With GGA-PBE, we obtain for Ge2CSi5 (space group Pm) a DOS within ~0.4 eV of EF of 0.136 states/eV per atom. With GGA-PBE, we obtain for ZrSnS2Se2 (space group P2/m) (remark: doubtful) a DOS within ~0.4 eV of EF of 0.173 states/eV per atom. With GGA-PBEsol, we obtain for a sheet of Y2ClF (remark: doubtful) a DOS within ~0.4 eV of EF of 0.955 states/eV per atom. With GGA-PBEsol, we obtain for the tungsten vanadium carbide WVC (space group P3m1) a DOS within ~0.4 eV of EF of 0.456 states/eV per atom. With GGA-PBEsol, we obtain for Ga2AsSb (space group P3m1) a DOS within ~0.4 eV of EF of 0.059 states/eV per atom. Calculations on PdCo6AgIn4 (space group Pmm2) with GGA-PBEsol yield a DOS within ~0.4 eV of EF of 1.141 states/eV per atom, an electron spin polarization in an energy window around EF of -53.80 % and a maximum spin magnetic moment on a single atom of 1.515 μB. With vdW-DF-cx, we obtain for a P atom occupying a Se lattice site (site 4 of 4) in Zr2SSe2Te (space group P3m1) (1-in-12 replacement) (remark: doubtful) a DOS within ~0.4 eV of EF of 0.465 states/eV per atom. Calculations on a Bi atom occupying a Mo lattice site (site 1 of 2) in tungsten molybdenum rhenium sulfide WMo2ReS8 (space group Pmm2) (1-in-4 replacement) with r²SCAN+D3(BJ) yield a DOS within ~0.4 eV of EF of 0.126 states/eV per atom. Calculations on a C atom occupying a N lattice site (next to 1 Nb and 5 Ti) in titanium niobium nitride Ti3NbN4 (space group Cmmm) (6.25% C substitution) with GGA-PBEsol yield a DOS within ~0.4 eV of EF of 0.411 states/eV per atom. Calculations on Ti substituting for Zr (next to 6 Hf and 6 Zr) in Hf2Zr3Pb (space group P-6m2) (8.33% Ti) with GGA-PBEsol yield a DOS within ~0.4 eV of EF of 0.924 states/eV per atom. With GGA-PBEsol, we obtain for a neutral V vacancy in ScVSi2S2 (space group P4mm) (24-atom cell) a DOS within ~0.4 eV of EF of 0.358 states/eV per atom. With PBE+D3(BJ), we obtain for a Se atom occupying a S lattice site (next to 2 Mo and 1 Ti) in titanium molybdenum rhenium sulfide TiMo2ReS8 (space group Pmm2) (1-in-16 replacement) a DOS within ~0.4 eV of EF of 0.445 states/eV per atom.